* N_i at the asymmetric 70° GB (10 -6 -4 1)/(8 -6 -2 -9), hcp Ru, rank 118 among 130 sites, lowest MLIP energy first, solute density 0.99 nm⁻²: r2SCAN closest N-Ru approach 1.87 Å, Bader charge of the N solute -1.00 e, Voronoi volume of the N solute 9.9 Å^3